La4PdSn3 (Pmm2) | r²SCAN | atomic volume: 31 Å^3/atom
Ra3AsBr3 (Pm-3m) | r2SCAN+rVV10 | atomic volume: 44 Å^3/atom
CsNaNbBr6 (P-31c) | r2SCAN+rVV10 | atomic volume: 39 Å^3/atom
Ba2MgRh (R3m) | r2SCAN+rVV10 | atomic volume: 38 Å^3/atom
PtCOI2 (C2/c) | r2SCAN+rVV10 | atomic volume: 28 Å^3/atom
NiPdNpO6 (P-31c) | r2SCAN+U | atomic volume: 12 Å^3/atom
K8Sb2Te (Immm) | r2SCAN+rVV10 | atomic volume: 39 Å^3/atom
Ba2Pd6GaBi (C2/m) | r²SCAN | atomic volume: 24 Å^3/atom